Simulation summary

When the reaction Ni(CH2CHCH2)(Cp)* + H* → Ni(CH2CHCH2)* + CpH* on Al-terminated NiAl(100) is calculated with rev-vdW-DF2 (remark: this method missed its lab check; only an estimate, as no saddle converged), the energy barrier measured from the isolated adsorbed reactants is 0.90 eV.
We ran HSE06 hybrid DFT on interstitial-type O defect near the interface of an orthorhombic Hf0.5Zr0.5O2(100) layer on non-crystalline Al2O3 (0.6 Å into the orthorhombic Hf0.5Zr0.5O2 from interface 1, bonded to 1 Al + 1 Hf + 1 O + 1 Zr at charge +2, bonded to 1 Al + 1 Hf + 1 Zr at charge -2) (remark: one site in one model; the defect moves or rebonds away from this site; this method missed its lab check; includes rebonding) and found that its total mass-weighted displacement, +2/0 is 18.5 amu^½ Å.
We ran r2SCAN meta-GGA on V_O–S complex near the a-Al2O3/a-SiO2 interface (0.6 Å into the amorphous Al2O3 from interface 1) (remark: one site in one model; shallow levels aren't counted; includes a wider rearrangement of the stack; its depth differs with its charge) and found that its most stable defect charge state with the Fermi energy at the amorphous Al2O3 valence-band edge is 2 e and its stable charge state with the Fermi level at the conduction band minimum of a-Al2O3 is 0.00 e.
We ran ωB97M-V//ωB97X-D3(BJ) on the gas-phase dissociation Fe(chd)(CO)3⁺ → Fe(chd)(CO)2⁺ + CO (chd: 1,3-cyclohexadiene) (remark: not checked against measurements; far from the other functionals; the double hybrid and the other functionals disagree) and found that its 0 K dissociation energy is 0.75 eV.
We ran r2SCAN ΔSCF on r2SCAN+rVV10 geometries on a Zr atom (in C6H18N3Zr; bonded to 3 N, and to 3 O of the surface) of the adsorbed product of the step O-H* + Zr(NMe2)4 → O-Zr(NMe2)3* + HNMe2 on OH-terminated anatase TiO2(001) (4.7 terminal OH nm⁻²) (coverage 0.78 per nm²) (remark: its lab check passed, but had no case like this; the real surface's full reconstruction is left out; its calibration, in a metal, may not carry over; the product may have lower forms; less sure for a transition metal in a compound) and found that its binding energy E_b of the zirconium 3d5/2 level with respect to the vacuum level of the surface without adsorbates (calibrated to one measured line) is 186.63 eV.
We ran PBEsol on r2SCAN+rVV10 geometries on a free-standing ZrO2 slab (parent phase: polar orthorhombic Pca21, orientation: (001), cation layers: 6) (polar axis c, with 2 H2O taken up on each face and 1 × (H⁺ taken off on the positive face and H⁺ added on the negative face) per 27 Å² cell) (remark: not checked against measurements; rough, as the bare film leaves this phase) and found that its ΔE per cell for H2O uptake by the bare film (ΔE < 0 is favorable) is -5.537 eV.
When one HF molecule on free-standing graphene with a four-atom hole (one C and its three neighbours) (in its physisorption well) is calculated with HSE06-D3(BJ) on r2SCAN+rVV10 geometries, the net magnetic moment is 1 μ_B.
When polar orthorhombic (Pca21) Hf0.5Zr0.5O2 with Tb on 6.25% of the cation sites and compensating vacancies on 1.56% of the O sites (stress-free, one quasi-random Hf15Zr15Tb2O63 cell, uniform polarization reversal with oxygen crossing the cation planes, through Pbcm) is calculated with HSE06 on r2SCAN+rVV10 geometries (remark: not checked against measurements), the polarisation switching barrier is 173.3 meV per formula unit.
We ran HSE06 on r2SCAN geometries on an H atom (neighbours Ga at 1.66 Å (which has 3 O), Ga at 1.79 Å (3 O); nearest O at 2.52 and 2.67 Å) at an O vacancy holding one H (charge 0; as H on metal; the missing O was bonded to 3 Ga; nearest metals Ga at 1.7 Å, Ga at 2.0 Å, Ga at 2.0 Å, Zn at 3.5 Å and Ga at 3.5 Å) in amorphous oxide of Ga and Zn in the atomic ratio 2:1 (remark: a learned potential made the glass; this form is never the stable one in HSE06) and found that its atomic s spin population ρ_s in the PAW sphere is 0.033 electrons.
When the reaction O-H* + AlMe3 → O-AlMe2* + CH4 (first ligand exchange) on α-quartz SiO2(0001) with 9.7 geminal silanols per nm² (1.44 nm² cell) is calculated with transition-state theory on rev-vdW-DF2//r2SCAN+rVV10 (remark: r2SCAN+rVV10 missed its lab check on barriers), the log10 of the gas-surface reaction rate in s⁻¹ per free site at a reactant gas pressure of 1 Torr and 100 °C is 3.6, the log10 of the gas-surface reaction rate in s⁻¹ per free site at a reactant gas pressure of 1 Torr and 200 °C is 2.6, the log10 of the gas-surface reaction rate in s⁻¹ per free site at a reactant gas pressure of 1 Torr and 300 °C is 2.0, the log10 of the gas-surface reaction rate in s⁻¹ per free site at a reactant gas pressure of 1 Torr and 400 °C is 1.6, the common logarithm of the rate constant in s⁻¹ for the adsorbed reactant to cross the barrier at 100 °C is 6.7 and the common logarithm of the rate constant in s⁻¹ for the adsorbed reactant to cross the barrier at 200 °C is 7.9.
When interstitial H in amorphous In-W-Zn-O with an In:W:Zn atomic ratio of 3:1:2 is calculated with HSE06 hybrid DFT (remark: a learned potential made the glass; not checked against measurements; leaves out levels buried in the valence band), the site-to-site scatter (1σ) of the occupied KS defect level, charge state -1, hydroxyl and two trapped electrons is 0.35 eV.
When inward O diffusion at Ti(0001) (1.9 O atoms/nm², from its most stable site up to 2.15 Å deep to that 2.15 to 4.3 Å deep) is calculated with r2SCAN+rVV10 + harmonic transition-state theory on rescaled rev-vdW-DF2 geometries and vibrations (remark: the same calculation in rev-vdW-DF2 missed its lab check; magnetic, but relaxed without spin; a lower route may have been missed), the log10 k (k in s⁻¹) at 200 °C is -3.9, the log10 k (k in s⁻¹) at 300 °C is -0.9 and the log10 k (k in s⁻¹) at 400 °C is 1.2.
We ran PBEsol on HSE06 geometries on Cl on C's site next to Sc on Si's site in 4H-SiC (P63mc) (4H polytype, charge +1, spin 1/2, on the quasi-cubic site of C and the quasi-cubic site of Si, about Cs symmetry, nucleus: Si with 3 C at 1.83 to 1.84 Å, 1 Cl at 2.53 Å and 2 Si at 2.60 to 2.61 Å, with the most spin) (remark: the isotropic part lacks core polarization) and found that its Fermi-contact hyperfine coupling a for silicon-29 is -96.7 MHz and its anisotropic ²⁹Si hyperfine constant b (A∥ = a + 2b) is -43.7 MHz.
When [Pd(C2HO4)(H2O)3]⁺ dissolved in water (square planar, singlet, ligand bound by 1 carboxyl O, protonated at carboxyl O; ligand, in any protonation state: oxalate) is calculated with ωB97M-V/SMD//B3LYP-D4 with no outer waters, the HOMO eigenvalue is -10.679 eV, the orbital energy of the possibly diffuse LUMO is -0.877 eV, the ΔG_solv (implicit solvent) is -398.2 kJ/mol and the electric dipole moment μ (centre-of-mass origin) is 19.69 D.
When a Zn atom (bonded to 4 O; 3.89 Å from the defect) at interstitial H (charge -1; as H on metal; nearest metals Zn at 1.6 Å, Zn at 1.8 Å, Ga at 3.1 Å, Ga at 3.2 Å and Zn at 3.3 Å) in amorphous Ga-Zn oxide (Ga:Zn = 1:1) is calculated with r2SCAN meta-GGA (remark: such values missed their lab check; a learned potential made the glass; usually not the lowest form at this charge; the sign means little, as η is near 1), the C_Q(⁶⁷Zn) is -28.5 MHz and the electric-field-gradient (EFG) asymmetry η is 0.92.
We ran HSE06 hybrid DFT on a Si dangling bond (backed by two Si and one O) near the interface of SiO2 on Si0.75Ge0.25(001) strained to Si (0.7 Å into the Si0.75Ge0.25 from interface 2, total charge 0, reaction: Si• + HF → Si-F + H) (remark: one path at one site in one model; not checked against measurements) and found that its energy of the separated products relative to the separated reactants is 0.32 eV.
We ran harmonic transition-state theory on RPBE//rev-vdW-DF2 on the reaction IrCp(CO)2* → Ir(cyclo[CCHCHCHCH])(CO)2* + H* on Ir(211) precovered with 7.7 CO per nm² (1.82 nm² cell) (remark: an adsorbate's ring lies on the surface, and has nearly left its metal; an adsorbed state may be short-lived; may be too fast, as any rise to the separated fragments isn't counted; the reactant is unbound in this method, so this means little) and found that its log10 of the forward rate coefficient in s⁻¹ at 200 °C is 5.2, its log10 of the forward rate coefficient in s⁻¹ at 300 °C is 6.6 and its log10 of the forward rate coefficient in s⁻¹ at 400 °C is 7.6.
When the reaction of ReF6 with Si2H6 to form Re(SiH3)F5 and SiH3F in the gas phase is calculated with CCSD(T)//ωB97X-D3(BJ) (remark: not checked against measurements; strong spin-orbit coupling is left out), the Δ_rH(298 K) is -92.8 kJ/mol.
We ran r2SCAN+rVV10 on an O vacancy near the interface of amorphous SiO2 on monolayer MoS2 (6.5 Å into the amorphous SiO2 from interface 2, at a site bonded to 2 Si) (remark: one site in one model; one charge is only metastable; a nearby site is lower; a lower state of another sort isn't counted; not converged with the cell's size; the same calculation in HSE06 missed its lab check) and found that its Fermi level at the +1/0 charge-state crossover, relative to the monolayer MoS2 VBM is -2.32 eV.
We ran transition-state theory on HSE06-D3(BJ)//r2SCAN+rVV10 with a ωB97M-V cluster correction on the reaction F* + H* → HF(g) (recombinative desorption) at the two atoms of one dimer (Si-F and Si-H) on 2×1-reconstructed Si(001) with all other surface sites terminated by Cl (2.36 nm² cell) (remark: r2SCAN+rVV10 missed its lab check on barriers; the products lie above the transition state; the saddle may be that of another motion) and found that its decimal log of the per-second rate constant for surmounting the reaction barrier at 400 °C is -7.1, its decimal log of the per-second rate constant for surmounting the reaction barrier at 600 °C is -2.2, its decimal log of the per-second rate constant for surmounting the reaction barrier at 800 °C is 0.9 and its decimal log of the per-second rate constant for surmounting the reaction barrier at 1000 °C is 3.1.
We ran ωB97M-V/C-PCM//B3LYP-D4 on the SiF3–AsH2 cluster model of As-doped silicon with its Si–As bond cleaved by OH⁻ in aqueous solution (3 further explicit waters, etchant at 1 mol/L, associative path) (remark: this method missed its lab check) and found that its reactant-complex free energy at 25 °C, referenced to the free reactants is 46.0 kJ/mol, its Gibbs free energy at 25 °C of adduct intermediate Int1 referenced to the infinitely separated reactants is -75.6 kJ/mol, its ΔG of TS2 vs. separated reactants (Si–As cleavage, 25 °C) is -43.1 kJ/mol, its ΔG of the second intermediate vs. separated reactants (bond broken, new group bound to the center, 25 °C) is -55.8 kJ/mol, its relative free energy ΔG of the bond-cleaved intermediate Int3 bearing a new group on the centre at 25 °C (separated reactants taken as zero) is -40.9 kJ/mol and its Gibbs energy ΔG of the post-reactive complex relative to the reactants at infinite separation (25 °C) is -156.7 kJ/mol.
We ran r2SCAN meta-GGA on a Zn atom (bonded to 5 O at 1.96 to 2.39 Å) in amorphous phase of In-Ga-Zn-O with 1:2:1 cation stoichiometry (defect-free, quenched sample 5) (remark: such values missed their lab check; a learned potential made the glass) and found that its C_Q(⁶⁷Zn) is -17.9 MHz and its electric-field-gradient (EFG) asymmetry η is 0.64.
We ran one-shot HSE06 on r2SCAN+rVV10 orbitals and geometries on a free-standing HfO2 slab (parent phase: polar orthorhombic Pca21, orientation: (100), cation layers: 6) (polar axis c, 1×2 cell, bare, doped with 1 Nb for Hf and 1 N for O per 51 Å² cell, dopants in the middle layers) (remark: not checked against measurements; the doped film is only metastable; the k-mesh can miss a band edge) and found that its E_vac − E_VBM at the surface with the higher E_vac is 8.44 eV, its depth of the valence band maximum below the lower of the two surface vacuum levels is 8.34 eV, its electron affinity of the surface with the higher vacuum level is 3.79 eV, its electron affinity χ at the face with the lower vacuum level is 3.68 eV and its computed bandgap energy (counting any surface states) is 4.7 eV.
When He trapped at a vacancy of C in TaC (Fm-3m) (He next to 3 Ta and 3 C) is calculated with r2SCAN meta-GGA, the closest He-Ta contact is 2.09 Å, the closest He-C contact is 2.48 Å and the He–vacancy distance (vacancy on the nearest ideal C site) is 0.86 Å.
We ran DFT-LDA on polar o-HfO2 co-doped on the cation sublattice with Y (6.25%) and Ta (6.25%) ((001) film at -2% biaxial strain, one quasi-random Hf28Y2Ta2O64 cell, uniform polarization reversal with the polar and spacer layers swapping roles) (remark: not checked against measurements) and found that its polarisation switching barrier is 66.9 meV per formula unit, its energy of the switched state referenced to the as-built state, dopants staying on the same sites is -1.6 meV per formula unit and its P_s = ΔP/2 along the c axis is 61.6 μC/cm².
We ran DFT-LDA on rs-CaO (16-f.u. supercell, 8 Ca replaced with Be) (one quasi-random cell, stress-free, space group P1, pseudocubic axes a ≤ b ≤ c) (remark: the same calculation in PBEsol on the r2SCAN+rVV10 structure missed its lab check; the rock-salt cell is probably only metastable; the rock-salt cell is partly reconstructed) and found that its optical dielectric constant ε_opt (E ∥ a) is 3.30, its ion-clamped dielectric constant along b is 3.35 and its electronic (ion-clamped) permittivity along c is 3.34.
We ran r2SCAN meta-GGA on an In atom (neighbours O at 2.11, 2.15, 2.21, 2.26 and 2.26 Å; H at 1.85 Å; nearest metal Ga at 3.01 Å; 1.85 Å from the defect) at an O vacancy holding one H (charge -1; as H on metal; the missing O was bonded to 2 In and 1 Ga; nearest metals In at 1.9 Å, In at 2.0 Å, Ga at 2.8 Å, In at 3.4 Å and In at 3.4 Å) in amorphous oxide of In and Ga in the atomic ratio 2:1 (remark: not checked against measurements; a learned potential made the glass; it may ionize in a larger cell; metals trap two of the electrons, and in HSE06 such forms are almost never as stable as charge +1; includes a lasting rearrangement of the glass; without the cell's charged background, about 0.2 eV higher per unit of positive charge; with the core hole its sign may differ) and found that its initial-state indium 1s core-electron binding energy minus its mean value in the film without defects is -0.07 eV and its In 1s BE shift (initial state only, same atom, defective minus pristine) is -0.14 eV.
When trinickel silicide (Pm-3m) (L12 structure, in shear on (111) along [11-2], other stresses relaxed) is calculated with RPBE (remark: not checked against measurements; in r2SCAN an instability sets in before the peak), the engineering shear strain γ at the ideal shear strength is 15.9 %.
We ran r2SCAN molecular dynamics on the recoil ejection of AlBr from the surface of initially bare Al(111), then modified (added Br: 4.8 per nm²) (kick along the outward normal to the group AlBr as a whole with ligands that it shared with its neighbours, which has 7 Al-Al and 1 Br-Al bonds to the surface and whose Al lies 3.38 Å below the highest atom, 0.83 nm² cell at 0 K) (remark: this method missed its lab check on differences between elements' cohesive energies; it passes close to another atom; the threshold for a recoil of one of its atoms alone could be quite different) and found that its threshold recoil energy is 3.20 eV and its threshold recoil energy / frozen-atom removal energy is 1.13.
We ran BEEF-vdW on rev-vdW-DF2 geometries on an ordered monolayer of the sulfonic acid C6H6O3S (R-SO3H → RSO3* + ½ H2, R = phenyl) on (111) face of bare nickel (3.21 molecules per nm², 1 per cell) (remark: not checked against measurements; uncertain by about 0.2 μB) and found that its spin moment change Δm_s of the FM slab on coating is 0.2 μB per molecule.
We ran harmonic transition-state theory on rev-vdW-DF2 on the loss of one Br atom from adsorbed Hf(NH2)Br4 to the Hf/N-terminated HfN(100) surface, leaving Hf(NH2)Br3* and Br* (remark: this method missed its lab check on barriers) and found that its log10 of the forward rate coefficient in s⁻¹ at 200 °C is 7.4, its log10 of the forward rate coefficient in s⁻¹ at 300 °C is 8.3, its log10 of the forward rate coefficient in s⁻¹ at 400 °C is 8.9 and its log10 k_b (s⁻¹ per site, unit coverages) at 300 °C is 2.7.
When a gain peak (mostly the C-H stretch of CH3 bonded to N; the higher in wavenumber of 2 such) in the infrared difference spectrum (after less before, reacting groups only, field normal to the surface, 20 cm-1 line width) of the step Ge-H* + Hf(NEtMe)4 → Ge-NEtMe* + HfH(NEtMe)3 on H-terminated Ge(100)-(2×1) (one H per dimer atom) (1.3 nm² cell) is calculated with r2SCAN+rVV10 (remark: the product may have lower forms), the harmonic normal-mode frequency is 3030 1/cm.